First-principles data

With r²SCAN+rVV10, we obtain for the Au(110)/Ba3MgNb2O9(11-20) interface, coincidence cell 3 (remark: this method failed a lab check: work of separation) an interfacial work of separation of 1.06 J/m2.

With r²SCAN+rVV10, we obtain for the Mo5Si3(110)/Ba2ZnBi2(010) interface (remark: this method failed a lab check: work of separation) an interfacial work of separation of 1.36 J/m2.

With r²SCAN+rVV10, we obtain for the CdF2(110)/Si(110) interface, coincidence cell 4 an interfacial work of separation of 1.92 J/m2, a minimum atom–atom distance between film and substrate of 1.65 angstrom and an interface dipole of -1.23 eV.

Calculations on the Ge2ON2(010)/BaAl2O4(0001) interface with r²SCAN+rVV10 yield an interfacial work of separation of 2.33 J/m2, a minimum atom–atom distance between film and substrate of 1.83 angstrom and an interface dipole of 1.48 eV.

With r²SCAN+rVV10, we obtain for Fm-3m HoS(100) on P63/mmc Ru(10-10) an interfacial work of separation of 2.77 J/m2, a minimum atom–atom distance between film and substrate of 2.48 angstrom and a contact potential difference (CPD) of -2.47 eV.

Calculations on the IrSi(011)/Au(111) interface with r²SCAN+rVV10 yield an interfacial work of separation of 2.44 J/m2, a minimum atom–atom distance between film and substrate of 2.39 angstrom and a contact potential difference (CPD) of -0.417 eV.

Calculations on the ThSiO4(100)/Sb2TeSe2(0001) interface with r²SCAN+rVV10 yield an interfacial work of separation of 0.381 J/m2, a minimum atom–atom distance between film and substrate of 3.06 angstrom and an interface dipole of 0.501 eV.

Calculations on the Mo2GaC(10-10)/Cu(110) interface, coincidence cell 4 with r²SCAN+rVV10 yield an interfacial work of separation of 2.10 J/m2, a minimum atom–atom distance between film and substrate of 2.13 angstrom and a contact potential difference (CPD) of -0.298 eV.

Calculations on the Sn(101)/V5Si3(101) interface with r²SCAN+rVV10 yield an interfacial work of separation of 2.71 J/m2, a minimum atom–atom distance between film and substrate of 2.70 angstrom and a contact potential difference (CPD) of 0.208 eV.

Calculations on the MoSi2(001)/RbF(100) interface with r²SCAN+rVV10 (remark: this method failed a lab check: work of separation) yield an interfacial work of separation of 0.533 J/m2.

With r²SCAN+rVV10, we obtain for the YSi(010)/SrMg(110) interface an interfacial work of separation of 1.05 J/m2, a minimum atom–atom distance between film and substrate of 2.71 angstrom and a contact potential difference (CPD) of -0.430 eV.

With r²SCAN+rVV10, we obtain for the V(110)/AgLaOS(102) interface (remark: this method failed a lab check: work of separation) an interfacial work of separation of 2.57 J/m2.

Calculations on the YMg(100)/Ru(10-10) interface, coincidence cell 2 with r²SCAN+rVV10 yield an interfacial work of separation of 4.01 J/m2, a minimum atom–atom distance between film and substrate of 2.54 angstrom and a contact potential difference (CPD) of -1.81 eV.

With r²SCAN+rVV10, we obtain for F-43m ZnS(110) on Cmcm La3TaO7(001) an interfacial work of separation of 1.09 J/m2, a minimum atom–atom distance between film and substrate of 1.98 angstrom and an interface dipole of 2.03 eV.

With r²SCAN+rVV10, we obtain for Fm-3m Ni(100) on Fd-3m LaRu2(100) an interfacial work of separation of 3.77 J/m2, a minimum atom–atom distance between film and substrate of 2.44 angstrom and a contact potential difference (CPD) of 1.37 eV.

With r²SCAN+rVV10, we obtain for R32 Ni3S2(10-11) on P63/mmc Ru2B3(10-12) an interfacial work of separation of 2.39 J/m2, a minimum atom–atom distance between film and substrate of 1.95 angstrom and a contact potential difference (CPD) of -0.217 eV.

Calculations on Pnma TiSi(110) on I4/m Hf5Te4(110) with r²SCAN+rVV10 yield an interfacial work of separation of 1.30 J/m2, a minimum atom–atom distance between film and substrate of 2.62 angstrom and a contact potential difference (CPD) of 0.628 eV.

With r²SCAN+rVV10, we obtain for BaO-terminated cubic perovskite-type BaZrO3(001) with a TiAl(101) overlayer (remark: this method failed a lab check: a work of adhesion's change between two substrates) an interfacial work of separation of 0.900 J/m2, a metal–substrate work of adhesion Wa (not exceeding 2σ_metal) of 0.900 J/m2 and an equilibrium contact angle of 124 deg.

With r²SCAN+rVV10, we obtain for Pm-3m ScF3(100) on Pm-3m BaSnO3(100) an interfacial work of separation of 0.392 J/m2, a minimum atom–atom distance between film and substrate of 2.15 angstrom and an interface dipole of -1.01 eV.

With r²SCAN+rVV10, we obtain for the Co2FeGa(100)/TiAl(110) interface an interfacial work of separation of 5.84 J/m2, a minimum atom–atom distance between film and substrate of 2.45 angstrom and a contact potential difference (CPD) of 0.0681 eV.

With r²SCAN+rVV10, we obtain for the Li2O(111)/InP(111)A interface, coincidence cell 2 an interfacial work of separation of 0.586 J/m2, a minimum atom–atom distance between film and substrate of 2.38 angstrom and an interface dipole of -1.87 eV.

Calculations on Fm-3m Cu(100) on P21/c Ca3WO6(001) with r²SCAN+rVV10 (remark: this method failed a lab check: work of separation) yield an interfacial work of separation of 1.21 J/m2.

Calculations on the Pt(111)/CaMg2Bi2(0001) interface with r²SCAN+rVV10 (remark: this method failed a lab check: work of separation) yield an interfacial work of separation of 2.22 J/m2.

Calculations on the Bi4Ge3O12(100)/MgO(100) interface, coincidence cell 2 with r²SCAN+rVV10 yield an interfacial work of separation of 1.06 J/m2, a minimum atom–atom distance between film and substrate of 1.84 angstrom and an interface dipole of 1.78 eV.